r2SCAN run on (10-12)-oriented Ca2Pt8P surface [P-6m2, hexagonal] finished: surface energy σ = 1.39 J m⁻²
RPBE run on (110)-oriented Zr4AlSi surface [I422, tetragonal] (remark: on the second side of (110), next to Zr) finished: RPBE activation energy for N2* dissociation = 1.00 eV, RPBE transition-state energy for N2 dissociation = -2.038 eV, dissociative chemisorption energy of N2 with fragments on neighbouring sites at the RPBE level = -4.10 eV